First-principles data

1. zincblende GaAs, vacancy-Si pair (VAs–SiAs), ground-state structure at each charge state q: HSE06 (remark: the pair may not be bound; a charge isn't stable at this strain) ΔE_f at +2% biaxial strain in the (001) plane, lowest-energy defect orientation, q = -2, E_F = E_VBM -222 meV